According to r2SCAN with HSE06 band edges, Ti_Al in cubic ordered In0.25Al0.75P (No. 215) (an ordered alloy) (remark: such peaks were too low in GaN; this method missed its lab check on levels) has an emission peak if radiative (electron capture at charge +1) of 1.08 eV.